the ordered Sc₀.₅In₀.₅N(110) surface (P4/mmm) (9.1 Å thick film) was studied in rev-vdW-DF2 (remark: doubtful: it includes the strain energy of another functional's geometry), where its surface energy γ equals 1.14 J/m2.
Within r2SCAN, the GaAl₂P₂As(112̄0) surface (P3m1) (3.9 Å thick film) (remark: doubtful: it includes the strain energy of another functional's geometry) is found to have a surface energy γ of 0.72 J/m2.